Computed values

Calculations on NbPt2 (Immm, orthorhombic) with GGA-PBE yield a density of states within about 0.2 eV of the Fermi energy of 0.532 states/eV per atom and an average vF of 6.276 10⁵ m/s. With GGA-PBEsol, we obtain for the (110) surface of Ti (Fm-3m) (8.6 Å film) a density of states within about 0.2 eV of the Fermi energy of 1.508 states/eV per atom. With PBE+D3(BJ), we obtain for a sheet of HfZrSe2Te2 (Pm, monoclinic) (3 layers) a density of states within about 0.2 eV of the Fermi energy of 0.207 states/eV per atom. With GGA-PBE, we obtain for Ni2AlAs (Pmc21, orthorhombic) a density of states within about 0.2 eV of the Fermi energy of 0.383 states/eV per atom.